Simulation summary

compound	system	theory	remark	result
Cp adsorbed on Si-terminated CoSi2(111) precovered with 16.1 Si per nm²	1.12 nm² cell	rev-vdW-DF2	-	q_Bader(ads) -1.55 e; ΔΦ (after minus before adsorption) -0.75 eV; highest harmonic vibrational frequency of the adsorbate 3107 cm⁻¹
RuO₄ adsorbed on W(110)-(2×1)-O with 0.5 ML O in threefold hollows	coverage 0.88 per nm², intact	r²SCAN+rVV10	at best metastable, as a reacted form is lower in r2SCAN+rVV10	total Bader charge summed over the adsorbate atoms, net of nuclear charge -1.67 e; change in surface work function due to the adsorbate 0.56 eV
CCC(CH₂)CO on Ru(101̄5)	-	rev-vdW-DF2	-	q_Bader(ads) -1.42 e; work function change upon adsorption at one adsorbate per 1.35 nm² 0.03 eV; highest harmonic vibrational frequency of the adsorbate 3070 cm⁻¹
Ti(cyclo[CCHCHCHCHCH])(C6H6) adsorbed on Si-terminated C54-TiSi2(111) precovered with 15.4 Si per nm²	1.82 nm² cell	rev-vdW-DF2	the surface itself rearranges; the layer rearranges into a lower form than its reference; the layer is metastable	q_Bader(ads) -0.01 e; ΔΦ (after minus before adsorption) -1.26 eV; highest harmonic vibrational frequency of the adsorbate 3129 cm⁻¹